Calculated properties

r2SCAN+rVV10//rev-vdW-DF2 run on the reaction SiHCl3* → SiHCl2* + Cl* on Mo(321) (remark: the same calculation in rev-vdW-DF2 missed its lab check; it probably has a faster way to split; the saddle is mainly another motion than the bond's breaking; further bonds break past the saddle) finished: reaction barrier measured from the adsorbed reactant = 0.22 eV, ETS − E(gas-phase reactant) = -0.77 eV
RPBE//rev-vdW-DF2 run on the reaction SiHN(CH3)2* → SiN(CH3)2* + H* on Si-terminated tetragonal WSi2(112) (remark: the surface itself rearranges; the barrier may be too low, as DFT didn't follow the whole path) finished: reaction barrier measured from the adsorbed reactant = 0.68 eV
r2SCAN+rVV10//rev-vdW-DF2 run on reaction Cu(iPr-amd)* → Cu(CH3CH(CH2)NC(CH3)NCH(CH3)CH3)* + H* on Al-terminated θ-CuAl2(001), iPr-amd: N,N'-diisopropylacetamidinate (remark: the same calculation in rev-vdW-DF2 missed its lab check) finished: reaction barrier measured from the adsorbed reactant = 1.47 eV, ETS − E(gas-phase reactant) = -3.21 eV
rev-vdW-DF2 run on bond scission in SiH2Cl* yielding SiH2* + Cl* on hexagonal MoSi2(10-11) terminated by Si atoms (remark: this method missed its lab check; a pose with a barely broken bond is lower; the path may rise further; only an estimate, as no saddle converged) finished: reaction barrier measured from the adsorbed reactant = 0.01 eV
optB88-vdW//rev-vdW-DF2 run on the reaction CHCHC* → CHC* + CH* on Hf/N-terminated HfN(100) (remark: the same calculation in rev-vdW-DF2 missed its lab check; the program warned about an electronic state) finished: reaction barrier measured from the adsorbed reactant = 1.81 eV
optB88-vdW//rev-vdW-DF2 run on the reaction Al(N(CH3)2)(acac)* → Al(N(CH3)2)* + acac* on Al/Ir-terminated IrAl(110), acac: acetylacetonate (remark: the same calculation in rev-vdW-DF2 missed its lab check; the saddle has no imaginary mode on a rigid slab; the surface itself rearranges; a much lower path may exist; DFT didn't follow the whole path) finished: reaction barrier measured from the adsorbed reactant = 1.70 eV
optB88-vdW//rev-vdW-DF2 run on the reaction Rh(cyclo[CCH2CH2CHCHCH2CH2CH])(Cp)* → Rh(Cp)* + cyclo[CCH2CH2CHCHCH2CH2CH]* on Rh(211) (remark: the same calculation in rev-vdW-DF2 missed its lab check; the barrier may be far too high, as the path may not begin at the reactant's lowest pose; only an estimate, as no saddle converged) finished: reaction barrier measured from the adsorbed reactant = 1.39 eV
r2SCAN+rVV10//rev-vdW-DF2 run on decomposition of chemisorbed or physisorbed SiCl3N(CH3)2 to surface-bound SiCl2N(CH3)2 and Cl on Co/Si-terminated CoSi2(110) (remark: the same calculation in rev-vdW-DF2 missed its lab check) finished: reaction barrier measured from the adsorbed reactant = 0.36 eV, ETS − E(gas-phase reactant) = -0.45 eV
rev-vdW-DF2 run on B2* -> 2 B* on Si-terminated NiSi2(111) (remark: this method missed its lab check) finished: reaction barrier measured from the adsorbed reactant = 1.61 eV
rev-vdW-DF2 run on CH2NC(CH3)NC* dissociation to CHNC(CH3)NC* + H* at the (0001) surface of cobalt (remark: this method missed its lab check) finished: reaction barrier measured from the adsorbed reactant = 0.38 eV
optB88-vdW//rev-vdW-DF2 run on loss of one Cl atom from adsorbed Al(C2H5)Cl2 to the surface, forming Al(C2H5)Cl* and Cl*, on Al-terminated Al3Ta(110) (remark: the same calculation in rev-vdW-DF2 missed its lab check) finished: reaction barrier measured from the adsorbed reactant = 0.49 eV, ETS − E(gas-phase reactant) = -1.58 eV
r2SCAN+rVV10//rev-vdW-DF2 run on the reaction N(CH3)2* → CH3NCH2* + H* on N/Ti-terminated TiN(100) (remark: the same calculation in rev-vdW-DF2 missed its lab check; the saddle has no imaginary mode on a rigid slab; the top lies below the separated reactants or products) finished: reaction barrier measured from the adsorbed reactant = 1.04 eV
optB88-vdW//rev-vdW-DF2 run on decomposition of adsorbed Al(CH3CH(CH2)CH3)F to adsorbed AlF and CH3CH(CH2)CH3 on the Al/Co termination of CoAl(110) (remark: the same calculation in rev-vdW-DF2 missed its lab check) finished: reaction barrier measured from the adsorbed reactant = 0.38 eV
RPBE//rev-vdW-DF2 run on CH3NC* dissociation to CH2NC* + H* at the (0001) surface of ruthenium finished: reaction barrier measured from the adsorbed reactant = 0.96 eV
optB88-vdW//rev-vdW-DF2 run on the reaction SiI3CH2CHCH2* → SiI2CH2CHCH2* + I* on Si-terminated IrSi(011) (axes b < a < c) (remark: the same calculation in rev-vdW-DF2 missed its lab check) finished: reaction barrier measured from the adsorbed reactant = 0.53 eV, ETS − E(gas-phase reactant) = -0.96 eV
RPBE//rev-vdW-DF2 run on the reaction CH3NH2* → CH2NH2* + H* on Si-terminated ZrSi2(021) (axes c < a < b) finished: reaction barrier measured from the adsorbed reactant = 1.42 eV, ETS − E(gas-phase reactant) = 0.96 eV